Mg4Sc5Hf3N12 (space group C2/m) was studied in DFT-r2SCAN, where its magnetic moment equals 0.00 μB/atom.
Rb4NaLi3O4 (space group P-42m) was studied in DFT-r2SCAN, where its density equals 3.86 g/cm³, its energy above competing phases equals 51 meV/atom and its cohesive energy equals 3.07 eV/atom.